At the PET-OMat-S (machine-learned potential) level, As<sub>3</sub>Mn<sub>4</sub>Sb [No. 187] shows a formation energy from the elements of -0.2 eV/atom.

At the PBE+D3(BJ) level, indium on the tin site in Se<sub>4</sub>SnTa [No. 10] (1 in 4) shows a substitutional energy of 0.0 eV.

According to PET-MAD-S 1.6 (machine-learned potential), neutral antisite tin on the silicon sublattice in CGeSiSn [No. 186] (32-atom cell, from the pure elements) has a defect formation energy of 1.4 eV.

At the r2SCAN level, the (110) surface plane of β-LiPb (7.6 Å film) shows a work function Φ of 4.0 eV.